With DFT-r2SCAN, we obtain for the (100) surface of K2CuO2 in I4/mmm (7.7 Å film) an average nearest-neighbour interatomic distance of 2.061 Å, a height difference between the highest and lowest nuclei in the film of 5.826 Å and a shortest interatomic distance of 1.695 Å. With DFT-r2SCAN, we obtain for the (11-20) facet of As2CuPdSr2 in P-6m2, No. 187 (t_film = 6.3 Å) an average nearest-neighbour interatomic distance of 2.615 Å, a height difference between the highest and lowest nuclei in the film of 4.374 Å and a shortest interatomic distance of 2.316 Å. With DFT-r2SCAN, we obtain for the (101) facet of Al2Co3Mo in P4/mmm, No. 123 (t_film = 13.1 Å) an average nearest-neighbour interatomic distance of 2.423 Å, a height difference between the highest and lowest nuclei in the film of 12.29 Å and a shortest interatomic distance of 2.365 Å. With DFT-PBEsol, we obtain for a (100)-oriented film of KNa2Se4V (approximately 11 Å thick, indexed in the ordered unit cell, with S on the outermost Se sites) an average nearest-neighbour interatomic distance of 2.489 Å, a thickness between the outermost atoms of 10.01 Å and a distance from a substituent to the closest unsubstituted atom of the slab of 2.111 Å. Calculations on the (11-20) facet of Al4Cu3 in R-3m, No. 166 (t_film = 4.2 Å) with DFT-r2SCAN yield an average nearest-neighbour interatomic distance of 2.535 Å, a height difference between the highest and lowest nuclei in the film of 2.813 Å and a shortest interatomic distance of 2.481 Å. With DFT-r2SCAN, we obtain for the (100) facet of In2N4ScY in I-4m2, No. 119 (t_film = 11.8 Å) an average nearest-neighbour interatomic distance of 2.264 Å, a height difference between the highest and lowest nuclei in the film of 9.539 Å and a shortest interatomic distance of 2.209 Å. Calculations on the (100) facet of AlInSb2 in P-4m2, No. 115 (t_film = 11.2 Å) with DFT-HSE06 yield an average nearest-neighbour interatomic distance of 2.723 Å, a height difference between the highest and lowest nuclei in the film of 9.727 Å and a shortest interatomic distance of 2.629 Å. Calculations on the (101) facet of Cu2Se4Si in I-42m, No. 121 (t_film = 9.5 Å) with DFT-r2SCAN yield an average nearest-neighbour interatomic distance of 2.293 Å, a height difference between the highest and lowest nuclei in the film of 8.543 Å and a shortest interatomic distance of 2.254 Å. Calculations on the (110) facet of MgTiZn2 in Fm-3m, No. 225 (t_film = 4.5 Å) with DFT-r2SCAN yield an average nearest-neighbour interatomic distance of 2.669 Å, a height difference between the highest and lowest nuclei in the film of 2.831 Å and a shortest interatomic distance of 2.586 Å. Calculations on the (110) facet of CaPb in P4/mmm, No. 123 (t_film = 12.6 Å) with DFT-r2SCAN yield an average nearest-neighbour interatomic distance of 3.414 Å, a height difference between the highest and lowest nuclei in the film of 10.41 Å and a shortest interatomic distance of 3.402 Å. With DFT-PBEsol, we obtain for the (100) facet of AgF3 in Pnma, No. 62 (t_film = 8.6 Å) an average nearest-neighbour interatomic distance of 1.940 Å, a height difference between the highest and lowest nuclei in the film of 8.190 Å and a shortest interatomic distance of 1.872 Å. Calculations on a (001)-oriented film of BiCuO3 (approximately 13 Å thick, indexed in the ordered unit cell, with As on the outermost Bi sites) with DFT-PBEsol yield an average nearest-neighbour interatomic distance of 1.873 Å, a thickness between the outermost atoms of 11.10 Å and a distance from a substituent to the closest unsubstituted atom of the slab of 1.810 Å. Calculations on the (100) facet of GaInSSe in Pmn21, No. 31 (t_film = 7.7 Å) with DFT-PBEsol yield an average nearest-neighbour interatomic distance of 2.410 Å, a height difference between the highest and lowest nuclei in the film of 6.460 Å and a shortest interatomic distance of 2.288 Å. Calculations on the (100) surface of CsTl4I5 in Immm (9.9 Å film) with DFT-r2SCAN yield an average nearest-neighbour interatomic distance of 3.344 Å, a height difference between the highest and lowest nuclei in the film of 8.264 Å and a shortest interatomic distance of 3.272 Å. With DFT-PBEsol, we obtain for the (100) surface of Al2BAs3 in I-4m2 (5.6 Å film) an average nearest-neighbour interatomic distance of 2.277 Å, a height difference between the highest and lowest nuclei in the film of 4.507 Å and a shortest interatomic distance of 2.045 Å. With DFT-PBEsol, we obtain for the (110) facet of Co3FeNi2 in C2/m, No. 12 (t_film = 9.6 Å) an average nearest-neighbour interatomic distance of 2.380 Å, a height difference between the highest and lowest nuclei in the film of 8.559 Å and a shortest interatomic distance of 2.307 Å. Calculations on the (100) surface of SrPdNiGa5 in Imm2 (10.0 Å film) with DFT-r2SCAN yield an average nearest-neighbour interatomic distance of 2.498 Å, a height difference between the highest and lowest nuclei in the film of 8.682 Å and a shortest interatomic distance of 2.259 Å. Calculations on the (001) facet of CoSi2Ti3 in Pnnm, No. 58 (t_film = 11.2 Å) with DFT-r2SCAN yield an average nearest-neighbour interatomic distance of 2.413 Å, a height difference between the highest and lowest nuclei in the film of 9.509 Å and a shortest interatomic distance of 2.232 Å. With DFT-r2SCAN, we obtain for the (010) facet of B2MoSc in Amm2, No. 38 (t_film = 4.9 Å) an average nearest-neighbour interatomic distance of 2.041 Å, a height difference between the highest and lowest nuclei in the film of 3.623 Å and a shortest interatomic distance of 1.699 Å. With DFT-r2SCAN, we obtain for the (110) facet of O4TiV in C2221, No. 20 (t_film = 13.8 Å) an average nearest-neighbour interatomic distance of 1.814 Å, a height difference between the highest and lowest nuclei in the film of 13.44 Å and a shortest interatomic distance of 1.656 Å. With DFT-r2SCAN, we obtain for the (100) facet of CoMoNi2Si5 in Imm2, No. 44 (t_film = 7.6 Å) an average nearest-neighbour interatomic distance of 2.309 Å, a height difference between the highest and lowest nuclei in the film of 5.895 Å and a shortest interatomic distance of 2.243 Å. Calculations on the (110) facet of FeRuSnZr in F-43m, No. 216 (t_film = 4.4 Å) with DFT-r2SCAN yield an average nearest-neighbour interatomic distance of 2.580 Å, a height difference between the highest and lowest nuclei in the film of 2.682 Å and a shortest interatomic distance of 2.534 Å. With DFT-r2SCAN, we obtain for the (001) facet of CrHf2N3 in Immm, No. 71 (t_film = 9.2 Å) an average nearest-neighbour interatomic distance of 2.140 Å, a height difference between the highest and lowest nuclei in the film of 7.763 Å and a shortest interatomic distance of 2.032 Å. With DFT-r2SCAN, we obtain for the (10-10) surface of Mg3Ir2CuIn3 in P-62m (6.6 Å film) an average nearest-neighbour interatomic distance of 2.669 Å, a height difference between the highest and lowest nuclei in the film of 5.212 Å and a shortest interatomic distance of 2.646 Å. With DFT-PBEsol, we obtain for the (11-20) facet of SV in P-6m2, No. 187 (t_film = 7.8 Å) an average nearest-neighbour interatomic distance of 2.325 Å, a height difference between the highest and lowest nuclei in the film of 6.568 Å and a shortest interatomic distance of 2.303 Å. With DFT-HSE06, we obtain for the (100) facet of orthorhombic AgAlO2 (t_film = 10.7 Å) an average nearest-neighbour interatomic distance of 1.853 Å, a height difference between the highest and lowest nuclei in the film of 9.503 Å and a shortest interatomic distance of 1.687 Å. Calculations on the (110) facet of GaNi2Si in P4/mmm, No. 123 (t_film = 5.9 Å) with DFT-r2SCAN yield an average nearest-neighbour interatomic distance of 2.376 Å, a height difference between the highest and lowest nuclei in the film of 4.118 Å and a shortest interatomic distance of 2.292 Å. With DFT-HSE06, we obtain for the (100) facet of S3Sr in Aea2, No. 41 (t_film = 16.9 Å) an average nearest-neighbour interatomic distance of 2.297 Å, a height difference between the highest and lowest nuclei in the film of 15.80 Å and a shortest interatomic distance of 2.067 Å. With DFT-HSE06, we obtain for the (001) facet of Al3LaO6 in C2/c, No. 15 (t_film = 10.9 Å) an average nearest-neighbour interatomic distance of 1.778 Å, a height difference between the highest and lowest nuclei in the film of 11.36 Å and a shortest interatomic distance of 1.657 Å. Calculations on the (10-10) facet of AuCaSb in P63mc, No. 186 (t_film = 8.1 Å) with DFT-r2SCAN yield an average nearest-neighbour interatomic distance of 2.801 Å, a height difference between the highest and lowest nuclei in the film of 6.617 Å and a shortest interatomic distance of 2.633 Å. With DFT-HSE06, we obtain for the (100) facet of CuFSeSr in P4/nmm, No. 129 (t_film = 4.0 Å) an average nearest-neighbour interatomic distance of 2.415 Å, a height difference between the highest and lowest nuclei in the film of 3.043 Å and a shortest interatomic distance of 2.402 Å. With DFT-r2SCAN, we obtain for the (100) facet of Cu3O5Sr2 in Cmmm, No. 65 (t_film = 5.8 Å) an average nearest-neighbour interatomic distance of 1.999 Å, a height difference between the highest and lowest nuclei in the film of 4.012 Å and a shortest interatomic distance of 1.843 Å.